SiO2(101) (α-cristobalite, 4.9 single silanols/nm²), band of the C-C stretch of CH2 bonded to two C (mixed with the skeletal bend at CH2 bonded to two C; C-C stretch of CH2 bonded to C and N; one mode per cell) at the reacting site after the step O-H* + SiMe3(NC4H8) → O-SiMe2(NC4H8)* + CH4, 1.6 nm² supercell by GGA-PBEsol (remark: such values missed their lab check in r2SCAN+rVV10; the product may have lower forms) → band position (harmonic approximation) 899 cm-1
HCOOH* → COOH* + H* on Ir(111) already carrying 3.9 × 10¹⁴ CO/cm², 1.03 nm² surface supercell by RPBE//rev-vdW-DF2 → reverse Ea relative to isolated adsorbed products 1.19 eV, change in transition-state energy from the clean surface, with both energies relative to the gas 0.35 eV